Relaxed structures from a DFT study of these cases:
- an O vacancy with 2 N in place of 2 O beside it near the interface of amorphous SiO2 on amorphous InGaZnO4
- an O vacancy near the interface of amorphous SiO2 on amorphous InGaZnO4

They can include metastable forms and reference structures, such as a clean host or a free molecule. Learned potentials proposed many of the starting structures, and made any amorphous part.

A periodic cell (Ga20In20N2O147Si35Zn20, charge -2), relaxed in r2SCAN:
244
Lattice="11 0 0 0 11 0 0 0 26.3236" pbc="T T T"
O 7.632 9.975 0.15
Si 9.324 10.068 0.091
O 9.773 0.548 0.379
O 6.73 1.894 0.373
O 1.538 7.494 0.52
Zn 8.847 2.138 0.611
O 4.65 3.763 0.552
Zn 0.46 5.782 0.595
Ga 6.289 0.163 0.725
O 2.168 2.534 0.708
O 2.168 10.495 0.795
In 5.408 5.803 0.962
O 9.559 6.032 0.987
O 6.679 7.451 1.119
O 9.996 9.032 1.168
In 8.655 7.554 1.947
Zn 2.965 3.89 2.004
Ga 0.886 8.684 1.964
In 1.904 1.021 2.197
O 8.993 3.227 2.17
O 1.03 4.731 2.196
O 6.044 10.761 2.47
O 4.263 5.394 2.67
Zn 4.604 9.376 2.743
O 2.665 8.454 2.842
Ga 10.637 3.614 2.859
O 5.96 2.822 3.129
O 10.89 7.468 3.119
O 0.728 10.254 3.113
O 0.387 1.997 3.26
O 3.508 10.914 3.338
O 3.111 2.503 3.415
Zn 7.831 2.513 3.52
O 8.137 8.55 3.671
Ga 5.524 4.482 3.79
Zn 3.62 6.982 3.755
O 6.98 5.609 3.864
Zn 0.741 5.885 3.946
Zn 7.388 10.285 3.875
In 5.024 1.196 4.032
O 8.533 0.819 4.228
O 5.098 8.192 4.244
Ga 2.219 9.866 4.176
O 10.265 4.557 4.454
In 10.624 0.597 4.638
O 2.364 6.169 4.931
Zn 6.775 7.382 4.861
In 9.893 8.141 4.869
Ga 2.544 2.208 5.176
O 6.123 10.843 5.265
O 1.74 0.546 5.38
O 4.734 4.589 5.436
In 8.311 4.942 5.433
O 7.269 3.116 5.518
O 2.622 9.006 5.712
O 8.479 6.957 5.835
O 10.545 9.831 5.755
O 4.241 1.877 5.919
O 1.759 3.624 6.023
Zn 5.01 9.281 6
O 0.141 6.96 6.166
O 10.122 1.869 6.261
Zn 10.838 3.677 6.265
Ga 3.085 4.954 6.285
In 7.937 1.234 6.375
Ga 1.857 7.528 6.516
Ga 5.534 3.487 6.774
O 6.146 7.879 6.942
O 9.45 4.751 7.268
In 2.02 10.497 7.281
O 2.983 6.397 7.426
O 8.118 10.437 7.435
O 6.136 1.826 7.61
O 6.6 4.851 7.624
Ga 10.051 6.547 7.647
O 4.211 10.127 7.578
Ga 4.524 0.936 7.742
Zn 10.011 9.829 7.66
O 3.879 3.923 7.773
Ga 7.487 8.739 7.867
O 1.536 8.604 8.182
O 2.771 1.296 8.251
Zn 10.456 1.707 8.292
Zn 5.542 6.444 8.346
O 9.213 8.086 8.258
O 0.323 0.003 8.408
O 8.544 2.174 8.375
Ga 7.965 3.975 8.609
Ga 2.525 3.06 8.686
O 0.661 3.242 8.819
O 0.341 6.061 8.907
Ga 6.904 1.368 9.395
In 2.254 6.945 9.405
O 4.376 7.557 9.479
O 6.851 8.97 9.592
O 5.106 0.634 9.669
Ga 10.754 4.551 9.82
In 4.79 9.539 9.801
O 6.79 3.173 9.944
O 8.918 4.941 9.886
Zn 0.956 9.629 9.991
O 3.329 3.049 10.399
O 6.12 5.789 10.535
O 3.266 5.649 10.679
O 2.864 10.108 10.729
O 10.296 10.27 10.737
O 7.774 0.591 10.806
Zn 5.162 3.886 10.768
In 8.389 9.476 10.895
In 3.199 1.096 11.098
O 1.357 7.992 11.1
O 9.833 2.557 11.348
Ga 7.854 5.742 11.272
Ga 4.687 6.698 11.35
O 0.474 4.85 11.476
Zn 2.344 4.269 11.611
O 8.806 7.273 11.636
Ga 10.561 0.867 11.664
O 1.265 1.527 11.824
In 7.784 2.55 11.851
O 4.768 8.552 11.971
O 5.577 2.45 12.144
In 0.201 6.823 12.401
O 7.654 4.535 12.619
In 2.694 8.883 12.72
O 7.575 9.496 12.825
Zn 10.579 3.665 12.88
O 4.566 5.917 13.059
O 3.467 1.33 13.198
O 10.022 0.076 13.296
O 5.777 0.158 13.445
Si 5.049 1.633 13.478
O 2.525 4.25 13.526
O 2.15 6.909 13.464
Zn 8.48 7.872 13.539
O 10.366 8.393 13.544
Ga 5.733 9.243 13.473
Zn 7.848 0.216 13.592
O 10.221 5.495 13.682
O 1.4 10.076 13.774
Si 3.201 5.71 13.903
N 8.183 2.023 13.952
In 1.645 2.232 13.976
Si 10.838 9.863 14.034
O 6.624 7.857 14.426
O 4.093 9.225 14.509
In 6.943 3.789 14.605
O 5.322 2.517 14.768
Si 9.497 2.535 14.904
Si 9.706 5.442 15.225
O 8.62 6.694 15.393
O 3.431 5.787 15.512
N 8.979 3.988 15.569
O 6.249 5.421 15.571
Si 6.968 6.817 15.622
O 10.293 9.921 15.591
O 10.007 1.478 16.043
O 2.127 2.135 15.95
Si 4.093 9.767 16.043
O 0.017 5.737 16.141
O 5.445 10.655 16.227
O 2.791 10.619 16.457
O 7.964 10.884 16.527
Si 9.588 10.998 16.553
Si 3.625 5.204 16.992
Si 2.509 1.101 17.083
O 4.447 3.828 17.054
O 6.658 7.51 17.059
O 4.231 8.581 17.131
Si 6.547 0.263 17.221
O 6.357 1.87 17.381
O 2.126 4.995 17.625
Si 0.604 5.543 17.609
Si 4.996 2.601 17.911
Si 5.263 7.588 17.873
O 3.834 1.488 17.965
O 4.456 6.199 17.986
O 10.06 10.758 18.08
O 1.357 1.008 18.225
O 0.584 7.027 18.284
O 10.638 4.577 18.499
O 6.434 10.621 18.718
Si 10.985 0.729 18.983
O 10.111 2.074 19.24
O 5.732 8.147 19.34
O 5.384 3.138 19.405
O 2.61 8.15 19.614
Si 10.368 3.581 19.732
Si 1.174 7.403 19.718
Si 5.859 9.678 19.888
O 0.297 0.042 20.411
O 3.128 4 20.428
O 4.338 10.026 20.356
O 0.176 8.404 20.511
O 1.378 6.05 20.57
O 0.661 3.529 20.696
Si 4.713 3.874 20.654
O 9.125 4.093 20.668
O 5.244 5.395 20.858
Si 3.337 8.872 20.873
Si 1.789 4.587 21.085
O 6.733 9.835 21.236
Si 0.61 9.753 21.311
O 2.176 9.615 21.721
O 4.057 7.705 21.759
O 4.981 3.031 22.009
Si 5.018 6.442 22.067
Si 8.836 3.967 22.254
O 6.494 6.978 22.398
O 7.555 3.03 22.519
O 1.944 4.739 22.682
O 10.81 9.867 22.692
O 8.909 8.054 22.82
Si 6.748 10.378 22.78
O 6.067 0.845 22.892
Si 6.117 2.446 22.991
O 10.163 3.429 23.001
O 8.551 5.421 22.969
O 8.326 10.618 23.116
Si 7.867 6.889 23.2
O 4.388 5.6 23.332
Si 9.435 9.487 23.403
O 6.093 9.348 23.815
Si 2.936 5.09 23.894
O 5.789 2.925 24.504
Si 10.578 3.448 24.574
O 2.371 6.374 24.721
O 0.759 2.371 24.798
O 2.986 3.723 24.775
O 7.594 6.92 24.806
O 9.711 9.401 24.982
O 3.017 0.954 25.086
O 2.836 9.102 25.076
O 10.911 4.944 25.158
O 9.151 3.171 25.333
Si 2.267 2.393 25.42
In 8.707 5.271 25.643
In 6.192 8.458 25.639
Si 2.751 7.597 25.725
Si 3.184 10.508 25.871
Si 5.956 3.224 26.088
O 4.302 7.295 26.211
O 6.886 4.56 26.318
O 4.793 10.321 26.298

A periodic cell (Ga20In20N2O147Si35Zn20, charge +3, net moment 1 μB), relaxed in r2SCAN:
244
Lattice="11 0 0 0 11 0 0 0 26.3236" pbc="T T T"
Si 9.224 10.127 0.117
O 7.534 10.011 0.261
O 9.688 0.597 0.427
O 6.638 1.937 0.354
O 4.52 10.373 0.39
O 4.566 3.814 0.54
Zn 0.453 5.836 0.546
O 1.549 7.507 0.528
Zn 8.768 2.202 0.632
Ga 6.203 0.222 0.733
O 1.966 2.609 0.713
O 1.818 10.461 0.79
In 5.407 5.836 0.878
O 9.576 6.028 1.097
O 6.79 7.4 1.156
O 9.962 9.104 1.178
Zn 2.944 4.032 1.845
Ga 0.816 8.913 1.814
In 1.687 1.146 2.144
In 8.721 7.599 2.064
O 9.124 3.191 2.254
O 1.041 4.896 2.26
Zn 4.389 9.655 2.388
O 6.038 0.056 2.538
O 4.299 5.589 2.634
O 2.421 8.659 2.836
Ga 10.656 3.824 2.965
O 6.068 3.163 3.132
O 3.352 0.137 3.192
O 10.751 7.675 3.179
O 0.566 10.543 3.168
O 3.146 2.738 3.275
Zn 3.492 7.178 3.508
Zn 7.874 2.721 3.614
In 4.914 1.514 3.711
O 0.587 2.34 3.659
Ga 5.59 4.802 3.755
O 8.116 8.771 3.792
Zn 0.686 6.132 3.91
O 4.963 8.465 3.858
O 7.106 5.902 3.967
Zn 7.284 10.541 3.967
Ga 2.12 10.082 4.146
O 8.513 0.998 4.375
Zn 6.602 7.689 4.527
O 10.208 4.789 4.574
In 10.613 0.772 4.75
Ga 2.36 2.455 4.924
O 2.368 6.342 4.866
In 9.911 8.445 4.94
O 5.803 0.218 5.275
O 1.849 0.741 5.431
O 4.863 5.01 5.435
O 4.262 2.376 5.64
O 7.339 3.366 5.595
In 8.252 5.324 5.645
O 2.708 9.19 5.63
Zn 4.81 9.437 5.619
O 10.887 9.984 5.857
Ga 3.141 5.151 6.134
O 1.837 3.755 6.199
O 0.219 7.153 6.154
Zn 10.812 3.869 6.284
O 8.628 7.383 6.319
O 10.14 2.034 6.409
Ga 1.943 7.719 6.425
In 7.974 1.47 6.465
O 6.107 8.139 6.497
Ga 5.639 3.693 6.611
Ga 4.688 1.048 6.862
O 8.324 10.429 6.909
O 3.188 6.605 7.321
O 4.297 10.322 7.334
In 2.045 10.677 7.311
O 9.476 5.01 7.406
Ga 7.636 8.781 7.437
O 6.67 5.15 7.499
O 6.095 1.991 7.622
Zn 5.289 6.746 7.6
O 4.009 4.133 7.73
Ga 10.165 6.84 7.657
Zn 10.114 10.061 7.664
O 3.071 1.413 8.052
O 1.636 8.744 8.125
Ga 2.471 3.12 8.253
Zn 10.406 1.837 8.399
O 8.475 2.387 8.498
O 9.421 8.359 8.545
O 0.372 0.167 8.617
Ga 8.005 4.289 8.627
O 0.651 3.35 8.695
O 0.511 6.287 8.889
O 4.568 7.835 9.184
O 7.011 9.341 9.152
In 4.929 9.853 9.24
In 2.433 7.191 9.352
Ga 6.875 1.892 9.533
Zn 4.805 4.291 9.542
Ga -0.001 4.737 9.72
O 6.564 3.7 9.851
O 5.478 0.695 10.11
O 3.142 3.196 10.103
O 9.158 4.768 10.067
Zn 1.08 9.806 10.104
O 3.027 10.256 10.198
O 3.81 5.802 10.42
O 6.83 6.602 10.406
In 8.627 8.906 10.457
In 3.34 1.211 10.656
Ga 5.155 7.065 10.784
O 7.835 1.313 11.075
O 10.34 10.2 11.08
O 1.615 8.075 11.209
O 0.878 5.007 11.338
Ga 8.116 5.719 11.291
Zn 2.8 4.511 11.489
O 9.233 7.19 11.636
Zn 6.653 10.949 11.611
O 10.229 2.444 11.917
Ga 10.797 0.703 12.016
O 1.603 1.084 12.072
O 4.738 8.16 12.196
O 7.376 9.244 12.198
In 0.22 6.908 12.329
O 4.162 1.89 12.471
In 8.223 2.645 12.582
O 7.524 4.619 12.614
Zn 0.16 3.847 12.791
In 2.811 8.485 13.016
O 3.954 4.906 13.102
Zn 8.604 8.211 13.348
O 5.671 10.831 13.3
O 1.981 6.576 13.542
Ga 5.828 8.942 13.538
O 10.266 5.436 13.592
O 10.418 8.54 13.631
Si 5.096 1.302 13.693
O 6.362 2.338 13.786
In 5.809 4.327 13.776
In 2.371 1.763 13.865
O 1.805 3.866 13.91
O 10.6 0.354 14.058
Si 2.706 5.246 14.135
O 1.613 9.766 14.089
N 9.191 2.482 14.499
O 7.093 7.837 14.464
Si 0.065 9.752 14.49
O 4.222 8.88 14.624
O 4.071 1.369 14.924
N 10.045 3.358 15.18
Si 9.96 5.134 15.156
Si 10.501 1.639 15.327
O 6.003 5.553 15.293
O 3.228 5.596 15.598
O 8.611 5.936 15.579
Si 7.122 6.624 15.623
O 1.242 1.488 15.716
O 10.377 9.632 15.973
O 0.171 5.487 16.143
Si 4.109 9.511 16.142
O 5.449 10.391 16.25
O 2.746 10.335 16.455
O 9.85 1.066 16.652
O 4.426 3.687 16.822
O 7.877 10.486 16.803
Si 2.18 0.743 17.015
O 6.739 7.274 17.048
Si 9.47 10.535 17.007
Si 3.596 5.051 17.086
O 4.263 8.343 17.23
Si 6.442 0.031 17.343
O 6.102 1.624 17.324
O 3.402 1.544 17.674
Si 0.581 5.316 17.707
Si 4.76 2.428 17.785
O 2.14 4.846 17.79
Si 5.362 7.374 17.926
O 4.559 5.972 17.997
O 1.119 0.56 18.177
O 0.358 6.792 18.337
O 10.637 4.219 18.437
O 9.884 10.307 18.542
O 6.215 10.524 18.85
Si 10.884 0.418 19.209
O 5.023 2.968 19.287
O 10.077 1.802 19.375
O 5.835 7.965 19.361
O 2.39 7.884 19.612
Si 10.357 3.335 19.782
Si 0.912 7.236 19.785
Si 5.733 9.482 19.982
O 4.162 9.705 20.3
O 3.069 4.175 20.528
Si 4.613 3.753 20.633
O 9.098 3.919 20.628
O 10.993 8.318 20.556
O 0.442 10.914 20.616
O 0.67 3.324 20.721
O 1.009 5.891 20.659
O 5.407 5.157 20.87
Si 3.193 8.549 20.86
Si 1.647 4.512 21.179
O 6.53 9.713 21.351
Si 0.572 9.549 21.46
O 3.973 7.366 21.632
O 2.11 9.23 21.844
O 4.863 2.828 21.93
Si 5.015 6.214 22.04
Si 8.746 3.895 22.211
O 7.44 2.996 22.491
O 6.381 6.931 22.476
O 1.79 4.688 22.772
O 8.492 5.386 22.819
O 8.806 8.021 22.822
O 10.78 9.733 22.832
Si 6.663 10.339 22.852
O 5.993 0.796 22.986
Si 6.015 2.397 22.977
O 10.06 3.388 23.004
O 8.263 10.579 23.064
Si 7.817 6.806 23.162
O 4.339 5.386 23.286
Si 9.333 9.435 23.427
Si 2.878 5.016 23.905
O 6.03 9.385 23.981
O 5.668 2.947 24.471
Si 10.485 3.445 24.565
O 0.64 2.335 24.785
O 2.902 3.666 24.809
O 2.43 6.335 24.758
O 7.603 6.82 24.79
O 9.499 9.384 25.03
O 2.805 9.112 25.124
O 2.9 0.934 25.211
O 10.854 4.935 25.172
Si 2.125 2.378 25.423
O 9.067 3.202 25.358
In 8.696 5.282 25.747
Si 2.766 7.588 25.731
In 6.348 8.367 25.665
Si 5.861 3.251 26.042
Si 2.995 10.491 25.975
O 4.334 7.364 26.235
O 6.829 4.554 26.308

A periodic cell (Ga20In20N2O147Si35Zn20, charge +3, net moment 1 μB), relaxed in r2SCAN:
244
Lattice="11 0 0 0 11 0 0 0 26.3236" pbc="T T T"
O 6.833 4.551 0.032
Si 9.237 10.128 0.108
O 7.547 10.008 0.256
O 9.697 0.598 0.425
O 6.648 1.941 0.421
O 4.539 10.369 0.397
Zn 0.454 5.849 0.548
O 1.55 7.52 0.543
O 4.562 3.817 0.573
Zn 8.776 2.196 0.658
O 1.985 2.621 0.725
Ga 6.222 0.213 0.753
O 1.837 10.468 0.798
In 5.41 5.839 0.913
O 9.577 6.04 1.101
O 6.781 7.415 1.188
O 9.972 9.11 1.176
Ga 0.828 8.926 1.825
Zn 2.948 4.038 1.873
In 8.726 7.615 2.066
In 1.71 1.154 2.151
O 9.132 3.206 2.265
O 1.052 4.91 2.267
Zn 4.402 9.653 2.41
O 6.05 0.043 2.557
O 4.305 5.592 2.673
O 2.431 8.666 2.857
Ga 10.668 3.836 2.97
O 3.364 0.142 3.197
O 6.066 3.172 3.16
O 10.758 7.686 3.183
O 0.586 10.553 3.165
O 3.163 2.746 3.308
Zn 3.499 7.186 3.531
O 0.601 2.349 3.65
Zn 7.873 2.734 3.609
In 4.923 1.513 3.722
Ga 5.583 4.803 3.805
O 8.116 8.764 3.81
Zn 0.708 6.151 3.906
O 4.972 8.462 3.884
O 7.106 5.891 4.01
Zn 7.284 10.535 3.998
Ga 2.131 10.094 4.168
O 8.516 1.008 4.367
O 10.213 4.814 4.571
Zn 6.606 7.679 4.554
In 10.629 0.78 4.724
O 2.373 6.361 4.893
In 9.909 8.434 4.95
Ga 2.384 2.464 4.96
O 5.774 0.201 5.28
O 1.879 0.743 5.444
O 4.867 5.027 5.495
O 7.329 3.376 5.624
O 4.308 2.402 5.673
In 8.27 5.317 5.671
O 2.712 9.197 5.656
Zn 4.806 9.407 5.656
O 10.886 9.992 5.824
O 1.857 3.78 6.196
Ga 3.138 5.163 6.167
O 0.218 7.158 6.171
Zn 10.857 3.91 6.254
O 8.629 7.376 6.348
In 8.025 1.493 6.445
O 10.19 2.072 6.364
Ga 1.943 7.724 6.445
O 6.107 8.109 6.531
Ga 5.632 3.69 6.653
Ga 4.696 1.021 6.85
O 8.313 10.436 6.877
O 9.508 5.013 7.433
O 3.181 6.603 7.358
O 4.316 10.305 7.372
In 2.076 10.684 7.352
Ga 7.627 8.796 7.453
O 6.122 1.916 7.641
O 6.669 5.095 7.596
Zn 10.112 10.091 7.621
Zn 5.296 6.746 7.683
Ga 10.166 6.865 7.678
O 4.059 4.135 7.841
O 3.104 1.425 8.038
O 1.617 8.741 8.139
Zn 10.468 1.888 8.343
O 8.528 2.403 8.428
Ga 2.571 3.11 8.411
O 9.433 8.408 8.545
O 0.362 0.191 8.58
Ga 8.049 4.254 8.646
O 0.743 3.35 8.8
O 0.492 6.312 8.926
O 4.542 7.867 9.229
O 7.012 9.377 9.152
In 4.915 9.877 9.306
Ga 6.87 1.724 9.414
In 2.433 7.192 9.379
Zn 4.941 4.29 9.659
Ga 0.005 4.757 9.754
O 6.683 3.534 9.951
O 9.146 4.753 10.131
Zn 1.04 9.791 10.062
O 2.935 10.297 10.119
O 5.447 0.669 10.257
O 3.302 3.136 10.258
O 6.747 6.529 10.328
O 3.832 5.799 10.432
In 8.68 9.044 10.445
O 8.022 1.091 10.777
In 3.274 1.153 10.829
Ga 5.135 7.102 10.842
O 10.397 10.283 11.083
O 1.626 8.113 11.231
O 0.912 5.035 11.349
Ga 8.097 5.853 11.302
Zn 2.824 4.538 11.538
O 9.268 7.264 11.59
Zn 6.78 10.98 11.683
Ga 10.753 0.874 11.897
O 10.058 2.561 11.938
In 8.008 2.888 11.894
O 1.481 1.488 12.123
O 4.728 8.31 12.173
O 7.38 9.197 12.151
In 0.262 6.936 12.351
O 6.043 2.309 12.606
O 7.463 4.758 12.611
O 3.856 0.657 12.812
Zn 0.205 3.825 12.781
In 2.792 8.641 13.032
O 4.002 4.921 13.118
Zn 8.582 8.176 13.349
Si 5.217 1.22 13.526
O 10.308 5.477 13.551
O 2.05 6.658 13.588
O 10.391 8.617 13.602
Ga 5.851 9.004 13.552
O 6.176 10.905 13.626
O 1.828 3.913 13.891
In 5.777 4.029 13.868
O 10.316 0.478 13.95
In 2.447 1.781 14.042
O 1.513 10.026 13.964
Si 2.754 5.279 14.143
N 8.403 2.64 14.325
O 7.025 7.787 14.427
Si 10.985 9.887 14.408
O 4.224 8.991 14.609
O 4.614 2.213 14.655
N 9.556 3.342 14.82
Si 9.662 1.647 14.97
Si 9.843 5.098 15.046
O 6.038 5.385 15.274
O 8.6 6.001 15.506
O 3.253 5.529 15.638
Si 7.063 6.551 15.566
O 1.717 1.581 15.884
O 10.377 9.746 15.905
O 0.039 5.19 16.108
Si 4.136 9.508 16.177
O 5.407 10.487 16.287
O 9.739 1.165 16.467
O 2.764 10.267 16.518
O 7.883 10.479 16.781
O 4.382 3.617 17.012
O 6.717 7.163 17.017
Si 9.475 10.616 16.954
Si 2.346 0.736 17.114
Si 3.553 4.989 17.145
O 4.332 8.295 17.188
Si 6.468 0.046 17.364
O 6.25 1.659 17.39
Si 0.505 5.22 17.668
O 2.07 4.79 17.785
O 3.671 1.306 17.852
Si 4.873 2.38 17.92
Si 5.372 7.303 17.928
O 4.503 5.946 18.045
O 1.219 0.639 18.245
O 0.328 6.739 18.226
O 10.557 4.207 18.487
O 9.951 10.395 18.454
O 6.262 10.486 18.854
Si 10.95 0.452 19.205
O 5.87 7.925 19.343
O 10.082 1.794 19.394
O 5.164 2.901 19.419
O 2.378 7.863 19.508
Si 0.904 7.2 19.67
Si 10.334 3.323 19.829
Si 5.741 9.441 19.965
O 4.159 9.652 20.235
O 3.092 4.112 20.51
O 10.981 8.277 20.454
O 1.045 5.868 20.562
O 0.422 10.875 20.613
O 0.663 3.324 20.746
Si 4.639 3.713 20.702
O 9.071 3.888 20.68
Si 3.179 8.496 20.776
O 5.428 5.118 20.922
Si 1.671 4.508 21.145
Si 0.554 9.481 21.402
O 6.497 9.686 21.357
O 3.958 7.315 21.554
O 2.094 9.155 21.771
O 4.825 2.826 22.036
Si 5.012 6.208 22.046
Si 8.724 3.864 22.26
O 7.427 2.954 22.542
O 6.368 6.942 22.48
O 1.812 4.738 22.735
O 8.802 7.974 22.846
O 10.778 9.644 22.787
O 8.446 5.347 22.881
Si 6.656 10.308 22.855
O 5.987 0.765 23.018
Si 6.003 2.365 23.038
O 10.053 3.373 23.037
O 8.262 10.537 23.042
Si 7.788 6.785 23.192
O 4.341 5.419 23.318
Si 9.336 9.4 23.416
Si 2.871 5.037 23.904
O 6.031 9.355 23.988
O 5.673 2.91 24.536
Si 10.486 3.438 24.593
O 0.644 2.331 24.812
O 2.89 3.681 24.802
O 2.413 6.347 24.769
O 7.57 6.811 24.819
O 9.523 9.394 25.019
O 2.819 9.117 25.134
O 2.918 0.945 25.226
O 10.856 4.932 25.187
Si 2.136 2.388 25.434
O 9.068 3.201 25.389
Si 2.765 7.594 25.743
In 6.328 8.367 25.689
In 8.691 5.279 25.76
Si 3.012 10.497 25.983
Si 5.867 3.247 26.097
O 4.328 7.357 26.257

A periodic cell (Ga20In20N2O147Si35Zn20, charge +4), relaxed in r2SCAN:
244
Lattice="11 0 0 0 11 0 0 0 26.3236" pbc="T T T"
O 6.849 4.535 0.002
Si 9.243 10.122 0.146
O 6.635 1.908 0.349
O 7.551 10.002 0.259
O 4.522 10.325 0.392
O 9.713 0.574 0.541
O 4.582 3.796 0.538
Zn 0.451 5.793 0.543
O 1.542 7.466 0.533
Zn 8.76 2.175 0.604
Ga 6.197 0.192 0.739
O 1.992 2.565 0.707
O 1.811 10.405 0.773
In 5.417 5.814 0.898
O 9.571 5.976 1.105
O 6.771 7.4 1.164
O 9.954 9.054 1.182
Zn 2.956 3.97 1.845
Ga 0.808 8.858 1.795
In 8.706 7.558 2.049
In 1.64 1.086 2.105
O 9.095 3.144 2.254
O 1.026 4.838 2.259
Zn 4.385 9.591 2.398
O 6.01 -0.001 2.546
O 4.283 5.53 2.643
O 2.409 8.593 2.834
Ga 10.633 3.773 2.95
O 3.312 0.088 3.16
O 6.019 3.065 3.158
O 10.727 7.619 3.184
O 0.546 10.475 3.15
O 3.141 2.716 3.318
Zn 3.467 7.108 3.516
O 0.563 2.277 3.631
Zn 7.826 2.622 3.56
In 4.862 1.427 3.744
Ga 5.531 4.703 3.777
O 8.068 8.672 3.819
Zn 0.678 6.078 3.872
O 4.93 8.393 3.896
O 7.044 5.807 3.993
Zn 7.209 10.425 3.98
Ga 2.105 10.017 4.119
O 8.447 0.903 4.351
O 10.191 4.727 4.573
Zn 6.553 7.588 4.573
In 10.569 0.703 4.685
Ga 2.322 2.387 4.929
O 2.329 6.282 4.883
In 9.868 8.355 4.944
O 5.69 0.065 5.299
O 1.805 0.669 5.408
O 4.797 4.887 5.458
O 7.264 3.298 5.629
In 8.247 5.219 5.603
O 2.643 9.129 5.635
O 4.204 2.245 5.707
Zn 4.742 9.276 5.708
O 10.794 9.94 5.842
O 1.807 3.669 6.239
Ga 3.092 5.081 6.153
O 0.169 7.109 6.183
Zn 10.784 3.806 6.28
O 8.572 7.292 6.342
In 7.952 1.402 6.407
O 10.114 1.963 6.355
Ga 1.902 7.642 6.436
Ga 5.542 3.58 6.641
O 6.032 7.976 6.579
Ga 4.625 0.853 6.874
O 8.189 10.376 6.981
O 3.116 6.514 7.345
In 1.952 10.591 7.256
O 9.41 4.923 7.4
Ga 7.553 8.686 7.487
O 4.232 10.155 7.465
O 6.035 1.822 7.586
O 6.546 4.977 7.645
Zn 10.009 10.012 7.625
Ga 10.079 6.788 7.657
O 3.982 4.034 7.816
Zn 5.259 6.617 7.794
O 2.983 1.276 8.113
O 1.631 8.686 8.162
Zn 10.361 1.76 8.339
Ga 2.424 3.021 8.263
O 8.422 2.307 8.419
O 0.303 0.081 8.588
Ga 7.936 4.142 8.589
O 9.376 8.336 8.555
O 0.58 3.263 8.724
O 0.397 6.184 8.885
O 6.925 9.131 9.218
Ga 6.751 1.571 9.319
In 2.332 7.023 9.348
O 4.454 7.573 9.372
In 4.811 9.571 9.4
Zn 4.764 4.174 9.697
Ga 10.842 4.651 9.698
O 6.506 3.322 10.013
Zn 0.98 9.717 10.016
O 5.321 0.491 10.072
O 3.046 3.082 10.108
O 8.989 4.658 10.059
In 8.657 9.086 10.467
In 3.262 1.119 10.638
O 3.513 5.599 10.554
O 6.442 6.092 10.559
O 2.916 10.107 10.642
O 7.846 0.926 10.715
Ga 4.881 6.751 11.146
O 1.439 8.024 11.06
O 10.369 10.261 11.128
Ga 8.065 5.816 11.25
O 0.546 4.9 11.401
Zn 2.418 4.281 11.482
O 9.187 7.24 11.538
Zn 6.537 10.851 11.566
In 7.851 2.755 11.733
Ga 10.747 0.804 12.017
O 9.862 2.393 12.021
O 4.732 8.36 12.045
O 1.493 1.414 12.135
O 7.356 9.213 12.196
In 0.235 6.929 12.326
O 4.215 1.833 12.377
O 7.852 4.638 12.652
In 2.769 8.837 12.657
Zn 10.733 3.897 12.878
O 4.597 5.609 13.087
O 2.217 6.81 13.339
Zn 8.538 8.155 13.325
O 5.774 10.899 13.347
O 6.498 2.438 13.487
O 2.414 4.172 13.481
Ga 5.775 8.974 13.512
Si 5.217 1.399 13.607
O 10.346 8.556 13.604
O 10.29 5.687 13.702
In 2.554 2.07 13.807
In 6.154 4.469 13.86
Si 3.151 5.616 13.909
O 10.551 0.396 14.045
O 1.551 9.832 13.975
O 6.962 7.776 14.392
Si 0.033 9.747 14.431
O 4.18 8.987 14.541
N 10.426 3.123 14.733
O 4.256 1.636 14.873
Si 10.786 1.484 15.3
Si 9.963 5.58 15.266
N 9.727 3.792 15.531
O 3.441 5.726 15.486
O 6.524 5.362 15.574
O 1.411 1.556 15.675
O 8.819 6.593 15.745
Si 7.192 6.795 15.724
O 10.409 9.705 15.945
Si 4.116 9.559 16.074
O 0.27 5.65 16.174
O 5.459 10.43 16.253
O 2.779 10.428 16.372
O 9.855 1.151 16.518
O 4.497 3.754 16.77
O 7.901 10.552 16.797
Si 2.304 0.808 17.026
Si 3.692 5.139 16.988
O 6.662 7.533 17.038
Si 9.489 10.614 16.973
O 4.171 8.41 17.194
Si 6.455 0.08 17.34
O 6.172 1.683 17.305
O 3.512 1.607 17.679
O 2.236 4.917 17.676
Si 0.698 5.43 17.728
Si 4.856 2.529 17.765
Si 5.296 7.503 17.933
O 4.617 6.043 17.953
O 1.165 0.676 18.113
O 0.511 6.898 18.371
O 10.743 4.34 18.451
O 9.944 10.424 18.493
O 6.225 10.588 18.853
Si 10.948 0.52 19.175
O 10.138 1.903 19.31
O 5.114 3.094 19.255
O 5.749 8.06 19.38
O 2.496 7.954 19.719
Si 10.412 3.427 19.768
Si 1.012 7.313 19.846
Si 5.743 9.573 20.015
O 4.196 9.837 20.41
O 3.1 4.216 20.474
Si 4.657 3.848 20.61
O 9.146 3.991 20.619
O 0.064 8.399 20.574
O 0.519 10.996 20.566
O 0.71 3.376 20.722
O 1.067 5.951 20.698
O 5.397 5.274 20.877
Si 3.251 8.659 20.975
Si 1.701 4.551 21.177
O 6.594 9.748 21.361
Si 0.609 9.655 21.463
O 4.028 7.492 21.777
O 4.907 2.912 21.9
O 2.13 9.344 21.912
Si 5.048 6.288 22.096
Si 8.789 3.936 22.203
O 7.473 3.046 22.469
O 6.44 6.965 22.516
O 1.861 4.677 22.768
O 8.557 5.421 22.846
O 10.765 9.877 22.793
O 5.995 0.842 22.938
Si 6.045 2.443 22.948
O 8.861 8.073 22.853
Si 6.666 10.379 22.87
O 10.091 3.389 22.991
O 8.253 10.627 23.133
Si 7.882 6.846 23.187
O 4.386 5.417 23.324
Si 9.36 9.506 23.444
Si 2.929 4.991 23.92
O 6.009 9.438 23.999
O 5.707 2.965 24.457
Si 10.504 3.42 24.554
O 0.66 2.311 24.781
O 2.941 3.62 24.798
O 2.441 6.279 24.794
O 7.658 6.851 24.817
O 9.581 9.453 25.04
O 2.809 9.064 25.12
O 2.909 0.889 25.207
O 10.863 4.906 25.174
O 9.08 3.167 25.338
Si 2.149 2.341 25.411
In 8.708 5.254 25.729
Si 2.771 7.548 25.743
In 6.336 8.364 25.657
Si 5.877 3.237 26.035
Si 3 10.444 25.966
O 4.336 7.338 26.257
